Calculated properties

InGaZnO4 (amorphous), Ga atom (neighbours O at 1.82, 1.88 and 1.88 Å; nearest metal Zn at 2.84 Å; 1.64 Å from the defect) with the most spin in its sphere at an O vacancy (charge +1; the missing O was bonded to 1 Ga and 3 Zn; nearest metals Ga at 1.6 Å, Zn at 2.0 Å, Zn at 2.7 Å, Zn at 2.8 Å and Ga at 3.6 Å) / LAK on r2SCAN geometries (remark: not checked against measurements; a learned potential made the glass; the isotropic part lacks core polarization; this form is never the stable one in HSE06) / isotropic ⁶⁹Ga hyperfine coupling 2057 MHz / principal ⁶⁹Ga hyperfine value (smallest in size) 1972 MHz / principal ⁶⁹Ga hyperfine value (middle in size) 1974 MHz / principal ⁶⁹Ga hyperfine value (largest in size) 2225 MHz
amorphous Ga2O3, Ga atom (neighbours O at 1.84, 1.87, 1.91, 2.05 and 2.08 Å; nearest metal Ga at 2.97 Å; 3.73 Å from the defect) at an O vacancy (charge +1; the missing O was bonded to 3 Ga; nearest metals Ga at 1.7 Å, Ga at 1.7 Å, Ga at 1.8 Å, Ga at 3.7 Å and Ga at 3.7 Å) / HSE06 on r2SCAN geometries (remark: not checked against measurements; a learned potential made the glass; this method's Ga and In couplings were 30 to 70% too small in two measured radicals; the isotropic part lacks core polarization; this form is never the stable one in HSE06) / isotropic ⁶⁹Ga hyperfine coupling 39.7 MHz / principal ⁶⁹Ga hyperfine value (smallest in size) 35.7 MHz / principal ⁶⁹Ga hyperfine value (middle in size) 35.9 MHz / principal ⁶⁹Ga hyperfine value (largest in size) 47.6 MHz
amorphous Ga-Zn mixed oxide with a molar Ga-to-Zn ratio of 5:1, Ga atom (neighbours O at 1.88, 1.89, 1.92, 2.02 and 2.30 Å; H at 1.90 Å; nearest metal Zn at 2.84 Å; 1.9 Å from the defect) at an O vacancy holding one H (charge 0; as H on metal; the missing O was bonded to 3 Ga; nearest metals Ga at 1.8 Å, Ga at 2.0 Å, Ga at 2.1 Å, Ga at 3.2 Å and Ga at 3.4 Å) / HSE06 on r2SCAN geometries (remark: not checked against measurements; a learned potential made the glass; it may ionize in a larger cell; this method's Ga and In couplings were 30 to 70% too small in two measured radicals; the isotropic part lacks core polarization; this form is never the stable one in HSE06) / isotropic ⁶⁹Ga hyperfine coupling 108 MHz / principal ⁶⁹Ga hyperfine value (smallest in size) 103 MHz / principal ⁶⁹Ga hyperfine value (middle in size) 104 MHz / principal ⁶⁹Ga hyperfine value (largest in size) 118 MHz